Computed values

formula  symmetry  system  method  remark  result
beta-silicon nitride  P6_3/m  complex of a nitrogen vacancy and antisite silicon on the nitrogen sublattice, q = +1, S = 1/2, 3-fold and 3-fold coordinated N sites with mean Si–N distances of 1.73 and 1.74 Å, approximate C1 symmetry  r2SCAN on HSE06 geometries  -  spin population summed over all N atoms 0.29 electrons; spin population summed over all Si atoms 0.71 electrons
orthorhombic Si2N2O (disilicon dinitride oxide)  Cmc2_1  oxygen divacancy, charge state +1, total spin 1/2, point group approx. Cs  hybrid DFT (HSE06)  this charge is never the stable one  spin population summed over all N atoms 0.35 electrons; spin population summed over all O atoms 0.02 electrons; spin population summed over all Si atoms 0.63 electrons